Computed values

DFT-r2SCAN run on wolframite-type scandium tantalate (remark: without LO-TO splitting) finished: highest Γ-point phonon frequency = 828 cm-1
DFT-r2SCAN run on monoclinic Y₁₅MoO₁₈(O₂)₇ (Cm, No. 8), (120) surface plane (remark: may be polar) finished: surface energy = 0.84 J/m2
DFT-r2SCAN run on orthorhombic Y₄SbS₂ (Cmcm, No. 63) finished: magnetic moment = 0.00 Bohr magnetons per atom
the study of adsorption in the RPA (on RPBE's orbitals and r2SCAN+rVV10's structures) run on orthorhombic Ag₃AsSe₄ (Pmn2₁, No. 31), (010) surface plane, sites: 1 finished: ΔE_ads of CO at the RPA level = -0.07 eV
the study of a defect in HSE06 (with r2SCAN's lattice and size correction) run on monoclinic Na₃LiHf₂S₆ (C2/m, No. 12), vanadium on the hafnium site finished: donor level below the CBM (HSE06) = 2.74 eV, E_A − E_VBM of the defect (HSE06) = 0.93 eV, distance of the deepest charge transition level from the closer band edge, calculated with HSE06 = 1.05 eV
DFT-r2SCAN run on rhombohedral MgAg₃In₃ (R-3, No. 148) finished: calculated band gap = 0.00 eV
r2SCAN+rVV10 run on alpha-phosphorus sesquisulfide, (110) surface plane finished: surface energy = 0.16 J/m2
r2SCAN+rVV10 run on triclinic RbSeS₄ (P-1, No. 2), (011) surface plane finished: surface energy = 0.22 J/m2
DFT-r2SCAN run on tetragonal CaCdSi₂As₄ (I-4, No. 82) finished: atomic volume = 24.7 Å³ per atom
r2SCAN+rVV10 run on tetragonal Y₂Sc₂Tl₂O (I4/mmm, No. 139) finished: bulk modulus K = 86 GPa
DFT-r2SCAN run on Ga3AlO6 (Cm), (20-1) surface finished: surface energy = 1.19 J/m2
DFT-r2SCAN run on cubic AlV₂O₄ finished: G = 91 GPa, modulus of elasticity = 240 GPa
DFT-r2SCAN run on monoclinic NbRh (P2/m, No. 10), (110) surface plane finished: WF = 4.35 eV
DFT-r2SCAN run on cubic Ti₆Ir₇Al₁₆ (Fm-3m, No. 225) finished: crystal density = 7.78 g/cm³, E_compound − E_competing phases = 33 meV/atom, E_coh per atom = 5.51 eV per atom, D(E_F) = 0.57 per eV per atom
DFT-r2SCAN run on Pd7Au5 (C2/m) finished: atomic volume = 16.0 Å³ per atom
DFT-PBEsol run on rhombohedral SrCu₄As₂ (R-3m, No. 166) finished: magnetic moment = 0.00 Bohr magnetons per atom